* rhombohedral VMoMnFeAl in R3m, In_Al defect, 1 out of 7: MACE-MPA-0 (machine-learned potential) substitutional energy 1.69 eV
* (11-20)-oriented hcp gold surface, 5.7 Å thick: DFT-PBEsol electron work function 5.19 eV; vs experimental value: Au (Fm-3m): work function = 5.1 eV (photoelectric)
* FePt2 in I4/mmm: DFT-HSE06 density of states within about 0.2 eV of the Fermi energy 0.404 states/eV per atom, spin polarization P close to the Fermi level -36.07 %, maximum spin magnetic moment on a single atom 3.535 Bohr magnetons
* AuSn in Pnma, (100) surface, 4.3 Å film: DFT-r2SCAN theoretical band gap 0.00 eV; vs experimental value: bulk AuSn (B8_1, P63/mmc): band gap = 0 eV (a metal, no gap)
* SrPt2ZnIn in I-4m2: DFT-r2SCAN density of states within about 0.4 eV of the Fermi energy 0.411 states/eV per atom
* (100)-oriented tetragonal SrRhNiGa2 surface in I-4m2, 4.1 Å thick: DFT-r2SCAN density of states within about 0.2 eV of the Fermi energy 0.628 states/eV per atom
* Rh2Pd in P-3m1, neutral Rh vacancy, 27-atom cell, Pd-rich: MACE-MPA-0 (machine-learned potential) defect formation energy 1.60 eV
* monoclinic ordered In0.6Al0.4As0.2Sb0.8 in C2, Bi_Sb defect (site 3 of 4), 1 out of 12: DFT-r2SCAN substitutional energy 0.53 eV